cobalt aluminide (space group Pm3̄m) (under a constant hydrostatic tension of 2 GPa, in shear on (110) along [001], other stresses relaxed, stress and strain counted from the hydrostatic state) was studied in DFT-r2SCAN (remark: run without spin, though a magnetic state lies lower at the highest stress), where its volume change (at 21% shear strain) equals 3.2 %, its volume change (at 24.5% shear strain) equals 4.2 %, its volume change (at 28% shear strain) equals 5.2 %, its volume change (at 31.5% shear strain) equals 6.3 % and its volume change (at 35% shear strain) equals 7.4 %.
interstitial H near the interface of Hf₀.₅Zr₀.₅O₂/SiO₂ on Si(001) (0.6 Å into the amorphous SiO2 from interface 2, the first interface of SiO2 with Hf0.5Zr0.5O2, bonded to 1 O at charge +1, bonded to 1 Hf at charge -1) was studied in TASK (remark: one site in one model; one charge is only metastable; the H stays a proton, with its electrons on the stack's own atoms; the same calculation in HSE06 missed its lab check), where its transition level above valence band of Si (+1/0) equals 1.19 eV.
Within r²SCAN+rVV10, a shorted thin-film capacitor of wurtzite-structured Al₀.₆₇Sc₀.₃₃N(0001) with Ti-terminated TiN(111) as top and bottom electrodes (8 cation planes thick, ordered alloy with zigzag chains of the rarer cation, rock-salt TiN strained to fit the film, single domain, with 1/3 O added for each outermost cation at its top interface, polarized toward the top interface, at the interface that the polarization points toward) (remark: not checked against measurements; the electrode is strained by up to 5.6%) is found to have an areal density of contacts from the film's Al to the electrode's Ti of 10.9 per nm², a shortest length of contacts from the film's Al to the electrode's Ti of 3.22 Å and a mean length of contacts from the film's Al to the electrode's Ti of 3.22 Å.
Within DFT-HSE06, a Si dangling bond (backed by three Si, a centre of the Pb family) with added Cl near the interface of SiO2 on Si0.75Ge0.25(110) strained to Si (0.8 Å into the Si0.75Ge0.25 from interface 2) (remark: one site in one model) is found to have a net spin moment (charge state 0) of 0.00 μB, a length of the Cl atom's shortest bond, to Si (charge state 0) of 2.043 Å and an intrinsic atomic orbital (IAO) charge of the Cl atom (charge state 0) of -0.24 e.
The O atom (of those within 4 Å) whose 1s level changes most at an O vacancy (charge +2) in a-InGaZnO (In:Ga:Zn = 2:1:3) was studied in r²SCAN with a full core hole (remark: such values missed their lab check; a learned potential made the glass; some sites include a lasting rearrangement of the glass), where its centroid of the O K-edge absorption (over 528 to 548 eV, with 1 eV broadening, calibrated to ZnO's measured peak, mean over the 5 sites where it's bonded to 1 In, 1 Ga and 2 Zn) equals 538.60 eV, its centroid of the O K-edge absorption (over 528 to 548 eV, with 1 eV broadening, calibrated to ZnO's measured peak, mean over the 7 sites where it's bonded to 1 In and 3 Zn) equals 538.41 eV, its shift of the onset of the O K-edge absorption (relative to the same atom without the defect, mean over 30 sites) equals -0.15 eV, its shift of the onset of the O K-edge absorption (relative to the same atom without the defect, lowest of 30 sites) equals -1.16 eV, its shift of the onset of the O K-edge absorption (relative to the same atom without the defect, highest of 30 sites) equals 0.50 eV and its scatter (1σ) of the shift of the onset of the O K-edge absorption (over 30 sites) equals 0.36 eV.
Within r²SCAN+rVV10, the reaction O-Pd(acac)* + N2H4 → O-Pd(NHNH2)* + Hacac (co-reactant's ligand exchange; following O-H* + Pd(acac)2 → O-Pd(acac)* + Hacac; the grafted Pd is bonded to one O and one OH of the surface) on α-cristobalite SiO2(101) with 4.9 single silanols per nm² (1.63 nm² cell) is found to have a Hirshfeld charge of the reacting N atom (at the transition state) of -0.19 e, a Hirshfeld charge of the reacting H atom (at the transition state) of 0.12 e, a highest occupied level of the slab (after the step, with any gaseous product gone, relative to vacuum) of -5.42 eV, a lowest unoccupied level of the slab (after the step, with any gaseous product gone, relative to vacuum) of -4.13 eV and a change in the cell's outward dipole (after the step, with any gaseous product gone, from the surface before the step) of -0.38 e Å.
the reaction cyclo[CH(SiI2)CHCHCHCH]* → (Cp)* + SiI2* on Si-terminated Mo5Si3(110) was studied in harmonic transition-state theory on rev-vdW-DF2 (remark: this method missed its lab check on barriers), where its log10 of the forward rate constant in s⁻¹ (200 °C) equals 3.9, its log10 of the forward rate constant in s⁻¹ (300 °C) equals 5.6, its log10 of the forward rate constant in s⁻¹ (400 °C) equals 6.8 and its log10 of the backward rate constant in s⁻¹ (300 °C, per site at unit coverages) equals 7.0.
Within ωB97M-V/C-PCM//B3LYP-D4 with no outer waters, the aqueous equilibrium [Rh(H2O)6]³⁺ + C2H3N3 ⇌ [Rh(C2H3N3)(H2O)5]³⁺ + H2O (ligand, in any protonation state: 1,2,4-triazole) (remark: the same calculation in ωB97M-V/SMD missed its lab check) is found to have a log10 of the binding constant at 25 °C of 15.7.
Si (Fd-3m) with Pb on 0.781% of the Si sites (3.9×10²⁰ cm⁻³) (periodic array of neutral dopants, at the undoped r2SCAN lattice, no spin-orbit coupling) was studied in TASK on r²SCAN geometries (remark: not checked against measurements), where its band velocity relative to the undoped band's (corrected for the array's band folding, conduction band, at the level that one electron per dopant would reach) equals 1, its spectral weight kept by the unfolded band (conduction band, at the level that one electron per dopant would reach) equals 97 %, its share of the band on Pb (conduction band, at the level that one electron per dopant would reach) equals 1.3 % and its share of the band on the replaced atom before doping (conduction band, at the level that one electron per dopant would reach) equals 0.8 %.
Within ωB97X-D3(BJ), gaseous Cu(CH3CH(CH3)O)(acac) (acac: acetylacetonate) is found to have a dipole moment of 3.82 D.
Within rev-vdW-DF2, the band of the Ga-Cl stretch of Cl bonded to Ga (one mode per cell) at the reacting site after the step MoO2Cl2 → MoO2Cl* + Cl* on bare (101̄0) facet of GaN (1.0 nm² cell) (remark: the product may have lower forms) is found to have a mean length of the stretching bonds of 2.168 Å.
A recoiling Al atom in Al2O3 (corundum structure, bonded to 6 O, 190-atom cell at 0 K, kicked about 3° off [000-1], 61° from pointing at a bonded neighbour, on a line that passes 0.2 Å from the Al atom 3.8 Å ahead, one trajectory after a recoil of 15.7 eV) was studied in DFT-r2SCAN (remark: not checked against measurements), where its potential energy over the perfect crystal's (at the trajectory's highest frame) equals 10.80 eV.
Substitutional B on the Be site in wurtzite beryllium oxide (space group P6₃mc) (net spin 0 μB at charge -3 and 1 μB at charge -4, in a metastable form at charge -4) was studied in DD-r²SCAN (remark: the same atoms are lower as another defect; an unsure charge correction; one vibration describes it poorly; such barriers missed their lab check, and real ones can be far lower), where its classical capture barrier from the configuration-coordinate curves (electron capture at charge -3) equals 0.06 eV and its Marcus capture barrier (electron capture at charge -3) equals 0.07 eV.
SiH3N(CH3)2 adsorbed on Ru/Si-terminated CsCl-type RuSi(110) precovered with 4.1 N(CH3)2 per nm² (0.97 nm² cell) was studied in RPBE//rev-vdW-DF2 (remark: the same calculation in rev-vdW-DF2 missed its lab check on clean surfaces; the surface itself rearranges; the layer rearranges into a higher form than its reference, and a lower one may exist; a pose with a barely broken bond is lower; an adsorbed state may be short-lived), where its adsorption energy (negative if bound) equals 0.83 eV.
Within rev-vdW-DF2, Rh_4 on fully CH₃-terminated Si(111) (one CH₃ on each top Si atom) (lowest form found, unreacted with the surface) (remark: the same calculation in r2SCAN+rVV10 missed its lab check; may include a change of the surface itself; an atom lies within the surface; the lowest form lies wholly beneath the top layer; a much lower form may have been missed; the flat form isn't level) is found to have a binding energy per atom against isolated adatoms (positive if bound) of 0.88 eV, an energy to detach one atom as an isolated adatom of 1.53 eV, an energy per atom relative to the bulk metal of 0.32 eV and a binding energy per atom against free atoms (positive if bound) of 5.79 eV.
A Zn atom (neighbours O at 1.93, 1.99, 2.01 and 2.05 Å; nearest metal In at 3.07 Å) in amorphous oxide of In and Zn in the atomic ratio 5:1 (defect-free, quenched sample 7) was studied in LAK ΔSCF on r²SCAN geometries (remark: not checked against measurements; a learned potential made the glass), where its core-level Zn 2p binding-energy shift (relative to its element's mean in the defect-free film) equals 0.21 eV.
Within DD-r²SCAN, substitutional Hf on the In site paired with a vacant Ga site in IGZO (space group P2/m) (with its cations ordered, on the In site with 6 O neighbours at a mean 2.19 Å, net spin 3 μB at charge +3 and 2 μB at charge +2) (remark: the same atoms are lower as another defect; the spin is unsure; an unsure charge correction) is found to have a transition level above valence band (+3/+2) of 1.15 eV and a transition level below conduction band (+3/+2) of 2.94 eV.
Within optB86b-vdW, a 4-layer GaSe slab in the AbbA/CaaC/AbbA/BccB stacking order (sites lettered from the bottom, anions in capitals) (remark: not checked against measurements) is found to have a valence band maximum relative to the vacuum above of -5.420 eV and a conduction band minimum relative to the vacuum above of -4.307 eV.
the gas-phase dissociative ionization e⁻ + Hf(EtCp)(NMe2)2 → Hf(EtCp)(NMe2) + NMe2⁺ (rearranged) + 2 e⁻ was studied in r²SCAN-D4//ωB97X-D3(BJ) (remark: not checked against measurements), where its thermochemical threshold energy at 0 K equals 9.93 eV.
A freestanding (110) thin film (t = 0.22 nm) of Al3 Ru2 (space group I4/mmm) (1 atomic layer, 300 K, current along [1-10]) was studied in PBEsol on rescaled r²SCAN geometries (remark: not checked against measurements), where its ballistic conductance per width (Fermi level shifted by -0.2 eV) equals 3.48 G₀/nm, its ballistic conductance per width (Fermi level shifted by -0.1 eV) equals 3.69 G₀/nm, its ballistic conductance per width (Fermi level shifted by +0.1 eV) equals 3.77 G₀/nm and its ballistic conductance per width (Fermi level shifted by +0.2 eV) equals 3.53 G₀/nm.
H₂O adsorbate on Ru(101̄5) predosed with 2.2 tmm per square nanometre (1.35 nm² cell, tmm: trimethylenemethane) was studied in rev-vdW-DF2 (remark: the layer rearranges into a lower form than its reference; the search may have missed a lower arrangement of the layer), where its net Bader charge on the adsorbate equals 0.00 e, its work function change on adsorption equals -0.09 eV and its highest harmonic wavenumber of the adsorbate equals 3596 cm-1.
A C atom (bonded to 2 H and 2 C; one of 2 alike) of intact adsorbed BuOH on OH-terminated m-HfO₂(1̄11) (terminal OH: 2.3 nm⁻², bridging OH: 2.3 nm⁻²) (coverage 0.76 per nm²) was studied in HSE06 ΔSCF on r²SCAN+rVV10 geometries (remark: not checked against measurements), where its core-level C 1s binding-energy shift (relative to C bonded to 2 H and 2 C in gaseous BuOH, a mean over 2 such atoms) equals 0.06 eV.
Within optB88-vdW//rev-vdW-DF2, the reaction CoCp(CO)2* → Co(cyclo[CCHCHCHCH])(CO)2* + H* on Co/Si-terminated CoSi(100) precovered with 5.1 CH3 per nm² (1.56 nm² cell) (remark: the same calculation in rev-vdW-DF2 missed its lab check on clean surfaces' barriers) is found to have an activation barrier from the adsorbed reactant of 0.32 eV, an energy of the transition state relative to the gas-phase reactant of -1.67 eV and an energy of the transition state less that on the clean surface, both relative to the gas of 0.35 eV.
Within HSE06 on r²SCAN geometries, the recoil ejection of O from the surface of bare wurtzite ZnO(10-10) (kick along the outward normal to the O atom, which has 4 O-Zn bonds to the surface and lies 0.99 Å below the highest atom, 1.34 nm² cell at 0 K) (remark: not checked against measurements) is found to have a frozen-atom removal energy (to take neutral O far away with every atom frozen) of 6.58 eV.
A Ga atom (bonded to 4 O at 1.79 to 1.95 Å) in a-InGaZnO (In:Ga:Zn = 1:4:1) (defect-free, quenched sample 7) was studied in DFT-r2SCAN (remark: such values missed their lab check; a learned potential made the glass), where its quadrupole coupling C_Q of ⁷¹Ga equals 25.2 MHz and its field-gradient asymmetry η equals 0.79.
Within DFT-r2SCAN, migration of the Pd interstitial in titanium carbide (space group Fm3̄m) is found to have a Bader charge of Pd (at the transition state) of -0.17 e, a magnetic moment of Pd (at the transition state) of 0 μB, a relaxation volume (at the transition state) of 24.6 Å³, a shortest Pd-C distance (at the transition state) of 1.87 Å and a shortest Pd-Ti distance (at the transition state) of 2.22 Å.
Within PBEsol ΔSCF on r²SCAN+rVV10 geometries, a C atom (in C7H18NSi, which has no bond to the surface; bonded to 2 H and 2 C; one of 2 alike) of reacted trimethyl(pyrrolidino)silane (turned into C7H18NSi (with H from the slab, with no bond to the surface)) on hydroxylated anatase TiO₂(001) surface (4.7 terminal OH/nm²) (coverage 0.78 per nm²) (remark: its lab check passed, but had no case like this; the real surface's full reconstruction is left out; other products may be lower) is found to have a core-level C 1s binding energy (from the vacuum level of the adsorbate-free surface, calibrated to one measured line) of 290.92 eV.
polar orthorhombic Hf₀.₅Zr₀.₅O₂ (space group Pca2_1) with 6.25% of the cations replaced by Sc and 3.12% of the anions replaced by Cl (stress-free, one quasi-random Hf15Zr15Sc2O62Cl2 cell, single domain, axis 1 the long one and 3 along the polarization as counted from fluorite) was studied in DFT-r2SCAN (remark: not checked against measurements), where its piezoelectric constant d33 equals -2.7 pm/V, its piezoelectric constant d31 equals -4.5 pm/V, its piezoelectric constant d32 equals -2.4 pm/V, its piezoelectric constant d15 equals -4.6 pm/V, its piezoelectric constant d24 equals 7.1 pm/V and its piezoelectric constant d33,f of a clamped film (along c) equals -4.57 pm/V.
Within PBEsol ΔSCF on r²SCAN geometries, Be on Al's site next to Ti on Al's site in wurtzite AlN (space group P63mc) (charge 0, atom: N with 1 Ti at 1.88 Å, 2 Al at 1.89 Å and 1 Be at 1.93 Å, 1.9 Å from the defect) (remark: such values missed their lab check) is found to have a core-level N 1s binding-energy shift (relative to the perfect crystal) of -0.14 eV.
The reaction La-O + H2O → La-OH + H-O of one molecule with one La-O bond in La₂Hf₂O₇ (amorphous) (lowest found in a search over such bonds) was studied in rev-vdW-DF2 on r²SCAN+rVV10 geometries (remark: the same calculation in r2SCAN+rVV10 missed its lab check on reaction energies; a learned potential made the glass; the search is unsure in glasses with a metal; the attacked bond doesn't fully break; the energy may include a settling of the glass), where its reaction energy (from the free gas and the empty glass, negative if favourable) equals -1.55 eV.
O interstitial near the amorphous La₂O₃/amorphous SiO₂ interface (3.3 Å into the amorphous La2O3 from interface 1, bonded to 3 La + 1 O at charge 0, bonded to 4 La at charge -2, Fermi level at the VBM of amorphous La2O3, against O2 molecules) was studied in HISS (remark: one site in one model; the defect moves or rebonds away from this site; not checked against measurements), where its formation energy (charge -1) equals 2.23 eV.
the reaction Ir(cod)(Cp)* → Ir(cod)* + (Cp)* on Ir(211) (cod: 1,5-cyclooctadiene) was studied in RPBE//rev-vdW-DF2 (remark: an adsorbate's ring lies on the surface, and has nearly left its metal; the path may rise further; only an estimate, as no saddle converged), where its activation barrier from the adsorbed reactant equals 1.20 eV.